When Mn<sub>3</sub>CrGa<sub>2</sub> (Amm2) is calculated with TPSS (remark: doubtful: it includes the strain energy of another functional's geometry), the enthalpy of mixing ΔH<sub>mix</sub> from the I4/mmm end members Mn<sub>2</sub>Ga and Cr<sub>2</sub>Ga is -15.90 meV/atom.